Simulation summary

formula & symmetry & system & method & remark & result \\
\hline
overall reaction TiBr$_4$(g) + 4 SiH$_4$(g) = TiSi$_2$(s) + 2 SiBr$_2$(g) + 8 H$_2$(g) & - & - & ωB97M-V with measured sublimation enthalpies and rev-vdW-DF2's formation energy of the solid & this method missed its lab check & Δ$_r$H(298 K) 1.44 eV \\
gas-phase ion-pair formation e⁻ + SnCl2(NCMe) → SnCl2⁻ + MeCN⁺ + e⁻ & - & NCMe: acetonitrile & CCSD(T)//ωB97X-D3(BJ) & not checked against measurements & thermodynamic threshold energy at 0 K 11.14 eV \\
bare Ru(0001) versus amorphous SiO2 with 4.1 F per nm² & - & initial uptake of tricarbonyl(trimethylenemethane)ruthenium after the inhibitor aniline (100 Pa; a full layer wherever it stays), precursor at 10 Pa & transition-state theory on rev-vdW-DF2//r2SCAN+rVV10 (no better than guessing on published processes) & this method missed its lab check on sticking probabilities; first steps on ideal surfaces, not a film's selectivity; one patch of a glass that a learned potential made; the slab has a lower form; this approach missed its lab check on selectivity; uptake on Ru(0001) may be too high; uptake on fluorinated SiO2 may be too low & log10 of the uptake rate on Ru(0001) over that on fluorinated SiO2 (150 °C) 22.4; log10 of the uptake rate on Ru(0001) over that on fluorinated SiO2 (250 °C) 18.8; log10 of the uptake rate on Ru(0001) over that on fluorinated SiO2 (350 °C) 16.3 \\
C_Si + H near the 4H-SiC/SiO$_2$ interface (polar faces) & - & 0.8 Å into the 4H-SiC from interface 1, the Si face, (0001), of 4H-SiC against SiO2 & HSE06 & one site in one model; the passivant doesn't stay bonded at the defect; this method missed its lab check & isotropic C-13 hyperfine coupling of the atom with the largest spin density, charge state 0 84.8 MHz \\
Si-N cleavage reaction in silicon nitride wet etching by aqueous HF$_2$⁻ (model cluster Si(OH)$_3$-NH$_2$) & - & 3 further explicit waters, etchant at 1 mol/L, associative path & ωB97M-V/SMD//B3LYP-D4 & this method missed its lab check & relative Gibbs energy of the pre-reactive complex (25 °C, separated reactants as zero) 11.7 kJ/mol; Gibbs free energy of the first transition state (Si-F bond formation) relative to the separated reactants at 25 °C 30.6 kJ/mol; ΔG$_{IM}$ relative to the sum of the isolated reactants (adduct intermediate, T = 25 °C) -35.4 kJ/mol; ΔG$_{TS2}$ relative to the free reactants (Si-N breaking, T = 25 °C) -23.1 kJ/mol; relative Gibbs energy of the post-reaction complex (25 °C, separated reactants as zero) -43.4 kJ/mol \\
MgO & Fm-3m & interstitial H next to interstitial H, charge 0, C3v symmetry & RPBE at r2SCAN's lattice & the structure may be metastable in r2SCAN; the structure changed as it relaxed & bond length r(H–H) in the defect center (78-site supercell, one k point) 0.789 Å \\
Pt(MeCp)Me3 adsorbed on bare TiN(111), ending in Ti & - & coverage 1.08 per nm², reacted: split into PtC7H10 (on Ti) and 2 × CH3 (on Ti), 4 Pt-C bonds opened & rev-vdW-DF2 & the same calculation in r2SCAN+rVV10 missed its lab check; other products may be lower & reactive adsorption energy from the gas (negative if exothermic) -7.37 eV \\
α-quartz O$_2$Si & - & H interstitial defect, net spin 0 μB at charge +1 and 1 μB at charge 0 & HSE06 & one charge is never the lowest (negative U); the carrier changes its orbital on the way; one vibration describes it poorly; from an extrapolated curve; such barriers missed their lab check, and real ones can be far lower & Marcus barrier for electron capture in charge state +1 0.33 eV; Marcus barrier for hole capture in charge state 0 0.04 eV \\